{"compound": "Pb2SnS2Se", "space_group": "Pm, #6", "system": "neutral Se monovacancy (VSe) (next to 4 Pb and 2 Sn), supercell of 24 atoms", "method": "r²SCAN", "average outward relaxation of the first-neighbor shell around the defect [angstrom]": -0.175, "displacement d_max of the most displaced host atom [angstrom]": 0.613}
{"compound": "Mo3SnS5Se3", "space_group": "P3m1, #156", "system": "neutral S monovacancy (VS) (site 4 of 5), supercell of 36 atoms", "method": "r2SCAN+D3(BJ)", "remark": "doubtful: the cells may differ in a second way, such as a distortion that only some of them made, so their differences needn't come from the stated change", "average outward relaxation of the first-neighbor shell around the defect [angstrom]": -0.053, "displacement d_max of the most displaced host atom [angstrom]": 1.830}